Simulation summary

We ran RPBE//rev-vdW-DF2 on the reaction AlClI3* → AlI3* + Cl* on Al/Ni-terminated NiAl(110) (remark: this method puts whole depositions too far uphill; an adsorbate has partly split) and found that its ΔE_rxn (species adsorbed separately) is 0.32 eV. We ran r²SCAN+rVV10 on a slab model of the tetragonal ZrO₂ (101) surface (P42/nmc, free-standing, 2 cation layers) (indexed on a 3.6 × 3.6 × 5.2 Å cell, bare) (remark: not checked against measurements) and found that its ECoN in cation layer 1 from the surface (mean of both sides) is 6.3. We ran scalar-relativistic Hartree-Fock on an isolated pair of neutral Zr and Ta atoms (lowest electronic state found, relative to the separate atoms) (remark: not checked against measurements; lacks spin-orbit coupling, which matters here) and found that its interatomic potential at 1.1 Å is 140.1 eV, its interatomic potential at 1.2 Å is 88.92 eV, its interatomic potential at 1.3 Å is 56.33 eV, its interatomic potential at 1.4 Å is 35.57 eV, its interatomic potential at 1.5 Å is 22.26 eV and its interatomic potential at 1.6 Å is 13.48 eV. When the etch step (*O)3Si(OH) + FNO(g) → (*O)3SiF + OH(NO)(g) (FNO replacing OH) on α-cristobalite SiO₂(101) with 4.9 Q3 silanols per nm² (1.63 nm² cell) is calculated with r²SCAN+rVV10 (remark: this method missed its lab check on barriers; a lower path may exist), the energy barrier from the adsorbed state is 0.64 eV, the energy of the TS referenced to the separated reactants is 0.14 eV, the reverse barrier from the adsorbed products is 0.96 eV and the E_a,overall (largest rise from any state to a later one, incl. desorption) is 0.64 eV. When Al_In in free-standing monolayer InSe is calculated with HSE (remark: such sites, shapes and spins missed their lab check), the M_tot (spin only, q = 0) is 0.0 μ_B, the minimum Al–Se distance for defect charge 0 is 2.44 Å and the net atomic charge of Al from Bader analysis, charge state 0 is 1.96 e. We ran r²SCAN on indium at the gallium position paired with hydrogen in an interstitial position in α-gallium nitride (charge -1, Cs symmetry, local vibrational mode: the 2nd highest of 3) and found that its deuterium isotopic shift Δν in the harmonic approximation (D substituted for the defect H) is -373.0 cm-1 and its harmonic H/D frequency ratio with the defect's H replaced by D is 1.373. We ran rev-vdW-DF2 on the elementary step CH₃NHCHCH₂* + * → CH₃NHCCH₂* + H* on Co(0001) (remark: not checked against measurements) and found that its ΔE_rxn (species adsorbed separately) is -0.03 eV. We ran CCSD(T)//ωB97X-D3(BJ) on the SiH₃⁺ + Sn(SiH₃) + 2e⁻ fragmentation channel of gas-phase Sn(SiH₃)₂ under electron impact (remark: not checked against measurements) and found that its 0 K thermochemical limit for the reaction is 10.29 eV. When Mg substituting for one Si atom at a depth of 6.1 Å in Si-terminated CoSi₂(111) is calculated with RPBE on rescaled rev-vdW-DF2 geometries (remark: the same calculation in rev-vdW-DF2 missed its lab check on pure metals; the thin clean slab is slightly more stable with its upper planes slid), the Mg_Si defect formation energy with chemical potentials from solid Mg and solid Si is 1.23 eV. We ran r²SCAN+SOC + Boltzmann transport with a constant mean free path on CsCl-type CaTl [Pm-3m] (r2SCAN structure) (remark: not checked against measurements) and found that its three-axis average of the transverse orbital MR at a field-mean free path product of 100 T nm is 0.72 %, its three-axis average of the transverse orbital MR at a field-mean free path product of 1000 T nm is 25 %, its ordinary (orbital) longitudinal magnetoresistance averaged over three axes at a field–mean-free-path product of 100 T nm is 0.11 % and its ordinary (orbital) longitudinal magnetoresistance averaged over three axes at a field–mean-free-path product of 1000 T nm is 1.9 %. When a freestanding (001)-oriented monoclinic Hf₀.₅Zr₀.₅O₂ (P21/c) thin film with a thickness of 6 cation layers (Hf and Zr in alternate planes, with 1 H2O taken up on each face per 27 Å² cell) is calculated with HSE06 on r²SCAN+rVV10 geometries (remark: not checked against measurements; sensitive to the arrangement of H; the k-mesh can miss a band edge), the ionisation energy I measured to the upper of the slab's two vacuum levels is 7.87 eV, the E_vac − E_VBM at the surface with the lower E_vac is 7.77 eV, the electron affinity (E_vac − E_C), higher-E_vac face is 2.36 eV, the electron affinity χ at the face with the lower vacuum level is 2.26 eV and the calculated electronic band gap (counting any surface states) is 5.51 eV. We ran HSE on an O vacancy holding two H in amorphous In-Zn oxide (In:Zn = 1:1) (mean over sites) (remark: a learned potential made the glass; not checked against measurements; the RPA puts such levels lower in energy) and found that its E_c − ε(+2/0) is -1.07 eV and its E_CBM − ε(+2/0), with any energy-lowering hop made in each charge state is -0.89 eV. We ran optB88-vdW//rev-vdW-DF2 on the elementary step CH₃CO* + * → CH₂CO* + H* on Ru(101̄5) (remark: the same calculation in rev-vdW-DF2 missed its lab check) and found that its E_a from the adsorbed reactant is 0.50 eV. When lone titanium atom on a free-standing one-layer 1T-TiS₂ membrane with one missing S atom in the top face is calculated with rev-vdW-DF2 on r²SCAN+rVV10 geometries (remark: the same calculation in r2SCAN+rVV10 missed its lab check; a lower state that displaces an atom of the sheet isn't counted), the maximum binding energy over all sites, relative to the free atom (positive = bound) is 5.46 eV and the energy of the lowest-energy site referenced to the adatom on the pristine sheet is 0.47 eV. We ran r²SCAN+rVV10 on the reaction Zn* + 2 Cl* + THF(g) → Zn vacancy + ZnCl2(THF)(g) at a top Zn atom (originally bonded to 4 Cl) on exposed (100) plane of delta-phase ZnCl₂ (1.82 nm² cell) (remark: not checked against measurements) and found that its energy of the overall reaction per atom removed is 1.72 eV. We ran PBE0-D3(BJ) on gaseous [Sc(OEt)3]2 and found that its minimum Sc-O distance from the central atom to a ligand is 1.870 Å, its longest Sc-O bond length, centre to ligand is 2.079 Å, its intrinsic atomic orbital partial charge on the central scandium is 1.38 e, its net Bader charge on the Sc center is 2.11 e and its through-space distance between the two central atoms is 3.194 Å.